First-principles data

- monoclinic AgPS2 [No. 15]: r²SCAN shifted to the HSE06 gap computed onset above band gap 0.25 eV, onset of direct absorption at 10 per μm 2.86 eV, direct absorption at 589 nm 0.00 per μm, efficiency of an ideal solar cell 0.5 μm thick by direct absorption 9.4 %
- fluorite protactinium dioxide: DFT (r2SCAN) states at the Fermi level 0.65 per eV per atom